Simulation summary

1. CaMn2NAs [Cmcm, orthorhombic], neutral manganese-on-arsenic antisite (Mn_As), periodic cell with 30 atoms: GAM (remark: doubtful: the moment doesn't fit the electron count, so bands are partly filled on this k-mesh) calculated gap between the highest occupied and lowest unoccupied levels 0.000 eV
2. ordered Mg0.2Zn0.8O [R3m, rhombohedral], oxygen-site nitrogen (N_O) (site 4 of 5), N doping level: 20%: LDA calculated gap between the highest occupied and lowest unoccupied levels 0.000 eV, calculated maximum gap around the Fermi energy 0.365 eV [measured: Mg0.2Zn0.8O (alloy, wurtzite, P63mc): optical gap = 3.75 eV (film, 300 K, nominal composition, Mg fraction 0.1725 by EDX, Tauc plot of absorption)]
3. Ga3PSb2 [R3, rhombohedral]: r²SCAN calculated gap between the highest occupied and lowest unoccupied levels 0.000 eV
4. Cd5Zn2Se3Te4 [R3m, rhombohedral], neutral zinc vacancy defect (Vac_Zn) (next to 1 Se and 3 Te), periodic cell with 42 atoms: LDA calculated gap between the highest occupied and lowest unoccupied levels 0.000 eV
5. Sn5Ge11 [Pm]: PBEsol calculated gap between the highest occupied and lowest unoccupied levels 0.000 eV
6. ZrVAt6 [P-31m], neutral Zr interstitial, 24-atom cell: HSE06+D3(BJ) calculated gap between the highest occupied and lowest unoccupied levels 0.000 eV, cell spin magnetic moment 9 μ_B, maximum spin magnetic moment on a single atom 2.610 μ_B
7. YTl2InBr6 [R3], Pb substituting for Tl (site 2 of 2), 1 in 6: DSH calculated gap between the highest occupied and lowest unoccupied levels 1.958 eV, cell spin magnetic moment 1 μ_B, maximum spin magnetic moment on a single atom 0.255 μ_B
8. Pb2CdS3 [P-3m1, trigonal], neutral lead vacancy defect (Vac_Pb), periodic cell with 24 atoms: HSE06 (remark: doubtful: the k-points may have missed a band edge, or a crossing of bands) calculated gap between the highest occupied and lowest unoccupied levels 0.428 eV
9. Ra2IrNiO6 [Fm-3m], Au substituting for Ni, 1 in 4: HSE06 (remark: doubtful: the moment doesn't fit the electron count, so bands are partly filled on this k-mesh) calculated gap between the highest occupied and lowest unoccupied levels 0.000 eV, cell spin magnetic moment 12.25 μ_B, maximum spin magnetic moment on a single atom 1.774 μ_B
10. Cs2GeSe3 [C2/m, monoclinic], selenium-site antimony (Sb_Se) (site 1 of 3), on 1 of 18 sublattice sites: BEEF-vdW calculated gap between the highest occupied and lowest unoccupied levels 0.650 eV
11. RbKSn2Bi2 [P3m1, trigonal], bismuth-site antimony (Sb_Bi) (site 2 of 2), on 1 of 8 sublattice sites: r²SCAN calculated gap between the highest occupied and lowest unoccupied levels 0.164 eV
12. CsCuZrSe3 [Cmcm], neutral Zr vacancy, 36-atom cell: PBEsol (remark: doubtful: the moment doesn't fit the electron count, so bands are partly filled on this k-mesh) calculated gap between the highest occupied and lowest unoccupied levels 0.000 eV
13. Sc2Bi3SbTe9 [P1, triclinic], neutral tellurium vacancy defect (Vac_Te) (site 6 of 9), periodic cell with 30 atoms: HLE16 calculated gap between the highest occupied and lowest unoccupied levels 0.418 eV
14. ordered HfSe1.2Te0.8, tellurium-site bromine (Br_Te) (site 3 of 4) in a sheet, on 1 of 8 sublattice sites: BEEF-vdW calculated gap between the highest occupied and lowest unoccupied levels 0.000 eV
15. ZnSiN2 [I-42d], Cu substituting for Zn, 1 in 10: HSE06 calculated gap between the highest occupied and lowest unoccupied levels 2.450 eV, cell spin magnetic moment 1 μ_B, maximum spin magnetic moment on a single atom 0.653 μ_B
16. Mg2GeSiN4 [Pmn21, orthorhombic], silicon-site iron (Fe_Si), on 1 of 4 sublattice sites: CAM-B3LYP calculated gap between the highest occupied and lowest unoccupied levels 4.294 eV, cell spin magnetic moment 4 μ_B, maximum spin magnetic moment on a single atom 3.248 μ_B
17. trirutile-type MgBi2O6, bismuth-site manganese (Mn_Bi), on 1 of 8 sublattice sites: mBEEF calculated gap between the highest occupied and lowest unoccupied levels 0.000 eV
18. RbNaPb2As2 [P3m1]: LDA calculated gap between the highest occupied and lowest unoccupied levels 0.182 eV
19. In2Ga3AsSb4 [Imm2, orthorhombic], neutral indium vacancy defect (Vac_In) (next to 2 As and 2 Sb), periodic cell with 30 atoms: PBEsol calculated gap between the highest occupied and lowest unoccupied levels 0.000 eV
20. wolframite-type InVO4 [P2/c, monoclinic], vanadium-site scandium (Sc_V), on 1 of 4 sublattice sites: r²SCAN calculated gap between the highest occupied and lowest unoccupied levels 0.955 eV
21. delafossite LaCuO2 [R-3m, rhombohedral], copper-site arsenic (As_Cu), on 1 of 8 sublattice sites: B3LYP calculated gap between the highest occupied and lowest unoccupied levels 1.859 eV, cell spin magnetic moment 2 μ_B
22. In6PAs2Sb3 [P3m1], N substituting for P, 1 in 4: r2SCAN+rVV10 calculated gap between the highest occupied and lowest unoccupied levels 0.000 eV
23. Al4PAsSb2 [R3m], neutral Sb-on-Al antisite (next to 1 As and 3 P), 32-atom cell: PBEsol calculated gap between the highest occupied and lowest unoccupied levels 0.000 eV
24. La3CrAlS7 [P63, hexagonal]: r²SCAN (remark: doubtful: the k-points may have missed a band edge, or a crossing of bands) calculated gap between the highest occupied and lowest unoccupied levels 0.054 eV
25. Pb7Se6Te [P-1, triclinic]: PBEsol calculated gap between the highest occupied and lowest unoccupied levels 0.188 eV
26. AgCuHgGeS4 [I-4, tetragonal]: BLYP calculated gap between the highest occupied and lowest unoccupied levels 0.040 eV
27. ordered In0.375Al0.625N [Cm, monoclinic], aluminum-site tin (Sn_Al) (site 4 of 5), on 1 of 10 sublattice sites: RS-DDH calculated gap between the highest occupied and lowest unoccupied levels 0.000 eV
28. ordered Sn0.8Ge0.2Te [C2/m, monoclinic], neutral tin-on-tellurium antisite (Sn_Te) (site 1 of 3), periodic cell with 30 atoms: HSE06 calculated gap between the highest occupied and lowest unoccupied levels 0.000 eV
29. La2Sn2O7 [Fd-3m], Ti substituting for La, 1 in 8: HISS calculated gap between the highest occupied and lowest unoccupied levels 3.484 eV, cell spin magnetic moment 1 μ_B, maximum spin magnetic moment on a single atom 0.766 μ_B
30. ordered Si0.5Ge0.5 [Pmmn, orthorhombic], silicon-site bismuth (Bi_Si), on 1 of 16 sublattice sites: PBEsol calculated gap between the highest occupied and lowest unoccupied levels 0.000 eV
31. Ga2AlSb3 [P63mc]: PBEsol+D3(BJ) calculated gap between the highest occupied and lowest unoccupied levels 0.200 eV
32. Cd4Hg2SSe5 [R3, rhombohedral], neutral mercury vacancy defect (Vac_Hg) (site 2 of 2), periodic cell with 24 atoms: DD-PBE0 calculated gap between the highest occupied and lowest unoccupied levels 0.000 eV